Computed values

## bare θ-TaN(0001), ending in Ta, surface Ta atom (bonded to H and 3 N, and to O and C of the adsorbate; level with the adsorbate-free surface's top heavy atom) beside reacted acetic acid (split into C2H3O (on Ta), O (on Ta) and H (on Ta)), adsorbate coverage of 1.12 per nm²
r²SCAN ΔSCF on r²SCAN+rVV10 geometries results
remark: its lab check passed, but had no case like this; the surface is metastable, as it has a lower form; its calibration, in a metal, may not carry over; other products may be lower
EB(Ta 4f7/2) (EF = 0, calibrated to one experimental line): 23.04 eV

## pristine Ta(110), surface Ta atom (bonded to 10 Ta, and to 2 F of the adsorbate; 0.1 Å above the adsorbate-free surface's top heavy atom) beside reacted XeF2 (split into Xe (with no bond to the surface) and 2 × F (on Ta)), adsorbate coverage of 0.81 per nm²
r²SCAN ΔSCF on r²SCAN+rVV10 geometries results
remark: its lab check passed, but had no case like this; other products may be lower
EB(Ta 4f7/2) (EF = 0, calibrated to one experimental line): 22.43 eV
EB(Ta 4f7/2) − EB(substrate Ta 4f7/2): 0.87 eV
initial-state part of BE(Ta 4f7/2) − BE(substrate Ta 4f7/2): 1.00 eV
Ta 4f7/2 XPS shift due to final-state effects, measured from the substrate's own peak: -0.13 eV

## a-Ta₂O₅ functionalized with OH at 4.7 groups/nm², surface Ta atom (bonded to 5 O, and to O of the adsorbate; 3.7 Å below the adsorbate-free surface's top heavy atom) beside intact adsorbed acetic acid, adsorbate coverage of 0.79 per nm²
PBEsol ΔSCF on r²SCAN+rVV10 geometries results
remark: its lab check passed, but had no case like this; one small patch, and a learned potential made the glass; the surface is metastable, as it has a lower form; its calibration, in a metal, may not carry over; at best metastable, as a reacted form is lower; less sure for a transition metal in a compound
BE(Ta 4f7/2) relative to E_vac of the surface prior to adsorption (single-line experimental calibration): 30.34 eV

## AlN(10-10), with one NH2 on each top Al and one H on each top N, Ta atom (in H7N3Ta; bonded to 3 N, and to 2 N of the surface) of the adsorbed product of the step N-H* + N-Ta(NH2)4* → (N)2Ta(NH2)3* + NH3 (earlier: TaCl5 binds at N-H and loses Cl as HCl, then NH3 replaces the grafted group's Cl with NH2, releasing HCl (four times)), coverage 1.08 per nm²
HSE06 ΔSCF on r²SCAN+rVV10 geometries results
remark: its lab check passed, but had no case like this; one NH2 had gained or lost an atom beforehand, which the equation doesn't show; its calibration, in a metal, may not carry over; the product may have lower forms; less sure for a transition metal in a compound
BE(Ta 4f7/2) relative to E_vac of the surface prior to adsorption (single-line experimental calibration): 28.27 eV